Within r2SCAN, TaWSi3C5 (P3m1) is found to have a density of states within about 0.2 eV of the Fermi energy of 0.211 states/eV per atom.
Co2Ni3Pt5Cu6 (No. 1) (P1 configuration, 47% heteroatomic pairs) was studied in BEEF-vdW, where its density of states within about 0.4 eV of the Fermi energy equals 0.988 states/eV per atom, its spin polarization around the Fermi energy equals -43.01 % and its largest local spin magnetic moment μ_spin equals 1.819 μ_B.